Calculations on a Ga atom (bonded to 4 O; 3.71 Å from the defect) at an O vacancy (charge 0; the missing O was bonded to 2 In and 1 Ga; nearest metals Ga at 1.5 Å, In at 2.4 Å, In at 2.5 Å, Zn at 2.9 Å and Ga at 2.9 Å) in amorphous In-Ga-Zn-O (In:Ga:Zn = 2:3:1) with LAK on r2SCAN geometries (remark: such values missed their lab check; a learned potential made the glass) yield a ⁷¹Ga quadrupolar coupling constant C_Q of 20.1 MHz.

With rev-vdW-DF2, we obtain for decomposition of Al(C2H5)2(CH3O)* to Al(C2H5)(CH3O)* + C2H5* on D0₂₃-structured (I4/mmm) ZrAl3(110) with Al termination an Al-C bond length in the transition state (breaking bond) of 2.27 Å, a transition-state imaginary-mode wavenumber with immobile slab atoms, sign dropped of 110 cm-1, a net atomic Bader charges summed over the adsorbate in the transition state of -0.98 e and a ZPE correction to Ea,fwd of -0.01 eV.

Calculations on BP (space group F-43m) doped with Ge to 2.7×10²¹ cm⁻³ (6.25% substitution of P) (periodically doped with neutral impurities, r2SCAN cell parameters from before doping, excluding SOC) with TASK on r2SCAN geometries (remark: not checked against measurements) yield a hole–dopant scattering potential (rms matrix element × cell volume) for states 0.98 Å⁻¹ apart and 0.48 eV from the band edge of 99 eV Å³.

With r2SCAN meta-GGA, we obtain for a nearest-neighbor O_i–B_Ge pair in Ge (at the experimental lattice parameters, q = -1, point group C1, nearly Cs) a d(O–B) at the defect (64-atom host supercell, 1 k-point) of 1.368 Å and a net spin magnetic moment of 0 μ_B.

Calculations on cubic CdS [F-43m] ([100] tensile deformation with full transverse and shear relaxation) with r2SCAN meta-GGA (remark: past the first instability in r2SCAN) yield a length of the most stretched Cd–S bond at 25% tensile strain of 2.639 Å, a length of the most stretched Cd–S bond at 27.5% tensile strain of 2.656 Å, a length of the most stretched Cd–S bond at 30% tensile strain of 2.674 Å, a length of the most stretched Cd–S bond at 32.5% tensile strain of 2.694 Å, a length of the most stretched Cd–S bond at 35% tensile strain of 2.715 Å and a length of the most stretched Cd–S bond at 37.5% tensile strain of 2.736 Å.

With HSE06 hybrid DFT, we obtain for an O vacancy with added S near the interface of amorphous SiO2 on amorphous InGaZnO4 (0.3 Å into the amorphous SiO2 from interface 1) (remark: one site in one model; the passivant doesn't stay bonded at the defect; includes a wider rearrangement of the stack; its depth differs with its charge; this method missed its lab check) a +4/+2 trap level above the valence band edge of amorphous InGaZnO4 of 1.20 eV.

Calculations on the reaction Al(CH3CH(CH2)CH3)(iPr-amd)* → Al(CH3CH(CH2)CH3)* + iPr-amd* on Al-terminated NiAl(100) (iPr-amd: N,N'-diisopropylacetamidinate) with rev-vdW-DF2 (remark: this method puts whole depositions too far uphill) yield a reaction energy with each species adsorbed separately of -0.46 eV.

With r2SCAN meta-GGA, we obtain for O interstitial near the amorphous HfO2/amorphous SiO2 interface (1.3 Å from interface 1 on the a-HfO2 side, q = +1: 3 Hf neighbours, q = -2: 1 Hf + 1 Si neighbours) (remark: one site in one model; includes a wider rearrangement of the stack; the defect moves or rebonds away from this site; not converged with the cell's size; its depth differs with its charge; the same calculation in HSE06 missed its lab check) a U_eff = E(q+1) + E(q−1) − 2E(q) at q = -1 of -0.80 eV.

With rev-vdW-DF2, we obtain for S in place of one Co atom 1.9 Å below the Co/Si-terminated CoSi2(110) surface (remark: this method missed its lab check on pure metals; metastable, as the impurity lies over 1 eV lower away from the site) a substitution energy E_sub with μ_S = E(H2S) − E(H2) in the gas phase and μ_Co from FM bulk Co of 1.74 eV and a segregation energy E_seg with respect to the same type of site at a depth of 3.8 Å (negative if this site is favoured) of -0.15 eV.

Calculations on the recoil ejection of SiHCl from the surface of (2×1)-reconstructed Si(100) surface with one H per dimer atom, to which 2.5 HCl per nm² are then added (individual trajectory after a 7.115 eV surface-normal kick toward the vacuum on SiHCl as a whole, linked to the slab by 2 Si–Si bonds, its Si located 3.12 Å below the uppermost atom, 1.18 nm² cell at 0 K) with r2SCAN molecular dynamics yield a normal kinetic energy of SiHCl at 12.81 fs of 6.06 eV, a normal kinetic energy of SiHCl at 25.02 fs of 4.41 eV, a normal kinetic energy of SiHCl at 40.3 fs of 2.63 eV, a normal kinetic energy of SiHCl at 60.1 fs of 1.15 eV, a normal kinetic energy of SiHCl at 97.5 fs of 0.40 eV and a normal kinetic energy of SiHCl at 143.7 fs of 0.38 eV.

Calculations on Cl on O's site next to Nb on Zr's site in monoclinic ZrO2 [P21/c] (charge -1, spin 1/2, on the O site with 3 Zr at a mean 2.09 Å, about C1 symmetry, nucleus: Zr with 7 O at 2.11 to 2.31 Å, 3.02 Å from the atom with the most spin) with r2SCAN on HSE06 geometries (remark: hardly checked against measurements for such a metal; the isotropic part is numerically unsure by about 3 MHz; the isotropic part lacks core polarization; in a test radical the isotropic part was over 25% off the all-electron value) yield a ⁹¹Zr isotropic hyperfine coupling constant of -4.36 MHz.

Calculations on a nearest-neighbor Ti_Mg–B_Mg pair in MgO (charge +1, C1 symmetry, local vibrational mode: the 3rd highest of 4, mostly of atoms other than the defect's B) with r2SCAN meta-GGA (remark: its lab check passed, but had no case like this) yield a Δω_harm (¹¹B→¹⁰B at defect B) of 1.8 cm-1.

Calculations on O interstitial near the amorphous HfO2/amorphous In2O3 interface (distance to interface 2 = 0.3 Å, in a-HfO2, local coordination 1 Hf + 2 O at q = +2, 3 Hf at q = -2) with HSE06 hybrid DFT (remark: one site in one model; a metastable level; this method missed its lab check) yield a +2/+1 trap level above the valence band edge of amorphous In2O3 of 1.03 eV, an energy from the +2/+1 transition level up to the amorphous In2O3 CBM of 1.00 eV, a +2/+1 trap level above the valence band edge of amorphous HfO2 of 1.04 eV and an energy from the +2/+1 transition level up to the amorphous HfO2 CBM of 4.52 eV.

With r2SCAN meta-GGA, we obtain for an O atom (bonded to 1 Ga and 2 Zn; 3.14 Å from the defect) at an O vacancy holding one H (charge +1; as H on metal; the missing O was bonded to 1 Ga and 3 Zn; nearest metals Ga at 1.8 Å, Zn at 2.0 Å, Zn at 2.3 Å, Zn at 2.8 Å and Ga at 3.4 Å) in amorphous In-Ga-Zn-O (In:Ga:Zn = 1:3:6) (remark: such values missed their lab check; a learned potential made the glass) a ¹⁷O quadrupole coupling constant (C_Q) of 5.32 MHz and a ηQ of 0.45.

Calculations on Mn at the Σ3 (111)[1-10] symmetric tilt grain boundary (coherent twin) in fcc Ir (substituting for Ir, 3.12 solute atoms per nm²) with PBEsol + Landauer transport (remark: the same calculation in r2SCAN missed its lab check on pure metals' clean boundaries; what a magnetic solute adds depends strongly on the functional; may not be converged) yield an AR_↑ of 0.354 fΩ m² and an AR_↓ of 0.668 fΩ m².

Calculations on an O atom (bonded to 5 Al at 1.97 to 2.13 Å; 4.7 Å into the amorphous Al2O3 from the electrode's outer plane) in a stack of Al2O3 (amorphous) between the (111) faces of two platinum electrodes with PBEsol ΔSCF on r2SCAN geometries (remark: atoms' shifts narrowly missed their lab check; one small model of the interface; the oxide's binding energies are probably too high) yield an O 1s CEBE (zero at EF, scale calibrated to one measured line) of 530.95 eV.

With r2SCAN on r2SCAN+rVV10 geometries, we obtain for an Al atom (bonded to 2 C and Cl, and to Ge of the surface) of intact adsorbed AlMe2Cl on Si0.5Ge0.5(100)-p(2×2) (clean, asymmetric-dimer model) (surface coverage 0.82 nm⁻²) (remark: one random arrangement of the alloy; at best metastable, as a reacted form is lower) an Al Bader charge (ground state) of 2.19 e, a final-state Bader charge of Al, including the core-hole charge of 1.78 e and a Bader electrons gained by the adsorbate upon core-hole creation (overestimates the charge transfer) of 0.80.

Calculations on a nearest-neighbor N_i–S_C pair in 4H-SiC (4H polytype, charge 0, spin 1/2, on the hexagonal site of C, about C1 symmetry, nucleus: S with 1 N at 1.59 Å and 3 Si at 2.07 to 2.37 Å, part of the defect, 2.14 Å from the atom with the most spin) with PBEsol on HSE06 geometries (remark: this charge is never the stable one) yield a quadrupole coupling constant (QCC) eQV_zz/h for sulfur-33 of -30.8 MHz and a net unpaired spin inside the atomic Voronoi polyhedron of 0.022 electrons.

Calculations on a free-standing 0.8 nm thick (100) film of CuAl2 [I4/mcm] (8 atomic layers, both faces Al-terminated and cut 1.09 Å above the next Al layer, with 3.5 N atoms/nm² adsorbed in an ordered layer on the top face, 300 K, current along [010]) with r2SCAN meta-GGA (remark: not checked against measurements; partly reconstructed from the ideal cut) yield a ballistic-limit G/W of 5.66 G₀/nm, a ballistic conductance normalised to cross-sectional area of 0.549 ×10¹⁵ S/m², a ballistic conductance per area normalized to the bulk value of 0.591, a relative conductivity σ/σ_bulk (constant-τ approximation, same τ for both) of 0.328 and a fraction of the adsorbate-free film's ballistic conductance along the same lattice direction of 0.727.

With HSE06 hybrid DFT, we obtain for In-site As near the HfO2/InAs(001) interface with indium-terminated InAs (3.5 Å into the InAs from interface 2, the lower cation-terminated (001) face of InAs against HfO2, at a site bonded to 4 As) (remark: one site in one model; this method missed its lab check) a 75As isotropic hyperfine interaction at the main spin-bearing atom, charge state +1 of 162.6 MHz.

Calculations on an O atom (neighbours In at 2.04 Å (which has 3 O), In at 2.07 Å (5 O), In at 2.10 Å (6 O); 2.98 Å from the defect) at an O vacancy with one H 3.2 Å away (charge 0; as H on metal; the missing O was bonded to 1 In and 2 Ga; the metals nearest to the vacant site are In at 1.6 Å, Ga at 2.0 Å, Ga at 2.7 Å, Ga at 3.5 Å and In at 3.7 Å) in a-In-Ga-O (cation ratio In:Ga = 1:1) with r2SCAN meta-GGA (remark: not checked against measurements; a learned potential made the glass; this form is never the stable one in HSE06) yield a ¹⁷O a_iso of -38.1 MHz, a principal ¹⁷O hyperfine coupling constant of smallest magnitude of -25.4 MHz, a principal ¹⁷O hyperfine coupling constant of intermediate magnitude of -25.9 MHz and a ¹⁷O HFC tensor principal value of greatest magnitude of -63.0 MHz.

With r2SCAN meta-GGA, we obtain for a Zn atom (bonded to 3 O; 3.43 Å from the defect) at an O vacancy holding one H (charge +1; as H on metal; the missing O was bonded to 1 Ga and 2 Zn; nearest metals Ga at 1.8 Å, Zn at 1.9 Å, Zn at 2.1 Å, Zn at 2.9 Å and Ga at 3.3 Å) in amorphous In-Ga-Zn-O (In:Ga:Zn = 2:1:3) (remark: not checked against measurements; a learned potential made the glass; without the cell's charged background, about 0.2 eV higher per unit of positive charge; with the core hole its sign may differ) an initial-state Zn 1s core-level shift (CLS) from the mean Zn binding energy in the defect-free film of 0.57 eV and a Zn 1s binding energy shift without final-state effects, relative to the same atom in the absence of the defect of 0.05 eV.

Calculations on W on Ga's site in Ga3AlP4 [P-43m] (an ordered alloy, with the pure elements as reservoirs) with HSE06 hybrid DFT (remark: a hybrid suits this metal reservoir poorly; not checked against measurements) yield a formation energy for EF in the middle of the band gap of 3.36 eV, a q minimizing the formation energy E_f(q) at EF = Eg/2 above the VBM of 1 e, a formation energy at the VBM for charge state +1 of 2.21 eV, a formation energy at the VBM for charge state 0 of 3.38 eV and a formation energy at the VBM for charge state -1 of 5.21 eV.

Calculations on gaseous FeCp(OH) (name: (cyclopentadienyl)(hydroxo)iron) with CCSD(T)//ωB97X-D3(BJ) (remark: not checked against measurements; spin-contaminated) yield a vertical electron affinity of 0.43 eV, an AEA of 0.59 eV and an anion vertical detachment energy of 0.78 eV.

Calculations on a W_Hf center in orthorhombic HfO2 [Pca21] (spin-polarized, total moment 1 μB at charge state -5 and 0 μB at charge state -6) with r2SCAN meta-GGA (remark: one charge is never the lowest (negative U); the same atoms are lower as another defect; an unsure charge correction; one charge would lose its carrier to a band; such values missed their lab check) yield an emission bandwidth at 0 K for hole capture by a center of charge -6 of 0.41 eV.

With HSE06 ΔSCF, we obtain for an O atom (bonded to 1 H at 0.98 Å and 2 Hf at 2.22 to 2.40 Å; bonded to the added H; 0.7 Å into the amorphous InGa3Zn2O8 from the interface) at interstitial H (charge +1; 0.9 Å into the amorphous InGa3Zn2O8 from the interface) in a stack of HfO2 on InGa3Zn2O8 (both amorphous) (remark: atoms' shifts narrowly missed their lab check; one small model of the interface) an O 1s core-level shift relative to the same atom in the defect-free structure of 1.70 eV.

With LAK ΔSCF on r2SCAN geometries, we obtain for an In atom (neighbours O at 2.09, 2.10, 2.14, 2.16 and 2.18 Å; nearest metal Zn at 2.96 Å; 2.33 Å from the defect) at an O vacancy (charge +2; the missing O was bonded to 3 In; nearest metals In at 2.3 Å, In at 2.4 Å, In at 2.5 Å, Zn at 3.2 Å and In at 3.4 Å) in amorphous In-Ga-Zn-O (In:Ga:Zn = 2:1:2) (remark: not checked against measurements; a learned potential made the glass; includes a lasting rearrangement of the glass; without the cell's charged background, about 0.2 eV higher per unit of positive charge) a core-electron binding energy shift ΔCEBE of In 3d from the In mean in the defect-free film of 0.31 eV.

Calculations on La on Ni's site in NiSi2 [Fm-3m] with r2SCAN meta-GGA yield a La Bader charge of 1.24 e, a μ(La) of 0 μ_B, a relaxation volume of 27.1 Å^3, a shortest La-Si interatomic distance of 2.81 Å and a shortest La-Ni interatomic distance of 2.96 Å.

With r2SCAN meta-GGA, we obtain for Zr on Ga's site next to interstitial H in beta-Ga2O3 [C2/m] (charge 0, on the Ga site with 6 O at 1.94 to 2.07 Å, atom: O with 3 Ga at 1.87 to 1.88 Å, 2.3 Å from the defect) a net Bader charge on O in the ground state of -1.29 e and a Bader charge difference Δq of O (defective minus pristine crystal) of 0.01 e.

Calculations on an O atom (bonded to 2 Ga and 1 Zn; 3.54 Å from the defect) at an O vacancy holding one H (charge +1; as H on metal; the missing O was bonded to 2 Ga and 1 Zn; nearest metals Ga at 1.7 Å, Zn at 3.0 Å, Ga at 3.0 Å, Ga at 3.2 Å and Ga at 3.5 Å) in a-Ga-Zn-O (cation ratio Ga:Zn = 2:1) with r2SCAN meta-GGA (remark: not checked against measurements; a learned potential made the glass; includes a lasting rearrangement of the glass; without the cell's charged background, about 0.2 eV higher per unit of positive charge; with the core hole its sign may differ) yield an initial-state O 1s core-level shift (CLS) from the mean O binding energy in the defect-free film of 0.27 eV and an O 1s binding energy shift without final-state effects, relative to the same atom in the absence of the defect of 0.10 eV.

Calculations on free-standing monolayer 1H-MoS2 at 6% biaxial tension with two S vacancies, one in each face and as close as possible, plus one adsorbed Li atom with rev-vdW-DF2 on r2SCAN+rVV10 geometries (remark: not checked against measurements) yield an energy barrier for passing through the monolayer from the landing site of 1.69 eV.

With PBE0-D3(BJ)/SMD//B3LYP-D4, we obtain for the aqueous-phase reaction of NH2O⁻ with the hydrogen-terminated Si10 cage that cleaves the Si(OH)F-Si bond at an edge site representing the (100) surface (3 added explicit waters, c(etchant) = 1 mol/L, along the associative path) (remark: this method missed its lab check) a G_rel of the reactant complex (RC) at 25 °C, with the infinitely separated reactants set to zero of -33.0 kJ mol⁻¹, a ΔG‡(TS1) vs. separated reactants (Si–O formation + H transfer, 25 °C) of -5.1 kJ mol⁻¹, a ΔG(INT1, adduct) at 25 °C relative to separated reactants of -31.6 kJ mol⁻¹, a ΔG(separated reactants → TS2) for Si–Si bond cleavage at 25 °C of -14.3 kJ mol⁻¹, a free energy of intermediate 2, with the bond cleaved and a new group on the centre, relative to the isolated reactants at 25 °C of -23.9 kJ mol⁻¹ and a ΔG(TS3, H transfer) vs. separated reactants at 25 °C of -21.8 kJ mol⁻¹.